Formula; Space group; System; Method; Remark; Calculated electronic band gap [eV]; measured
In3Ga2BSb6; P3m1; -; DFT-HSE06; -; 0.0; -
dilithium disulfide; I4/mmm; -; DFT-HSE06; -; 2.5; -
KOsBr6; R-3m; at 1 GPa; DFT-HSE06; -; 1.0; -
CaPbCu4O6; P21/m; -; DFT-PBEsol; doubtful: so small a gap may close between the k-points; 0.0; -
Pb5HgSSe5; R3; -; DFT-r2SCAN; -; 0.7; -
TaNbSe5; P4/nmm; -; r²SCAN0; -; 0.5; -
MnPdSeS3; Cm; under uniaxial strain of +1.6% in the [010] direction; M06-SX; -; 0.0; -
Pb3Sn2Se5; I4/mmm; +0.5% biaxial strain in the (001) plane; DFT-HSE06; -; 0.2; -
BiAs2InSe2Te4; Pm; -; DFT-HSE06; -; 0.5; -
Nb4Zn3; P6/mmm; fixed Nb4Al3 cell; DFT-HSE06; -; 0.0; -
TiNi3; Pmmn; -; DFT-HSE06; -; 0.0; -
Mg2AgAlS4; Aem2; -; SCAN0; -; 3.8; -
Hg4ZnSeTe4; R3m; under uniaxial strain of +0.5% in the [0001] direction; GAM; -; 0.0; -
SrZrSb; I4/mmm; biaxially strained by +2.4% in the (001) plane; DFT-r2SCAN; -; 0.0; -
TiSn2NbTe8; P3m1; -; DFT (LDA); -; 0.0; -
Y3RuPb3Ge2; P-62m; -; DFT-HSE06; -; 0.0; -
ZnTl3AsSe4; P1; -; DFT (LDA); doubtful: the gap is so narrow that the bands may be crossed or inverted; 0.1; -
EuAu; Cmcm; +1.6% biaxial strain parallel to (001), zero out-of-plane strain; DFT-r2SCAN; -; 0.0; -
KVSe2; P63/mmc; fixed KNbSe2 cell; WC; -; 0.2; -
Pd5Mg; P-62m; -; HSEsol; -; 0.0; -
W3ZrS7Te; P3m1; -; SOGGA; -; 0.0; -
C3H5AuClN; P21/m; pressurized to 0.5 GPa; r²SCANh; -; 4.3; -
TiVN2; R-3m; -0.75% biaxial strain in the (0001) plane; DFT-r2SCAN; -; 0.0; -
cadmium tin diphosphide chalcopyrite; -; shear strain of +1.8% between the [110] and [001] directions; B3LYP; -; 1.4; unstrained CdSnP2 (chalcopyrite, I-42d): band gap = 1.17 eV (298 K, direct)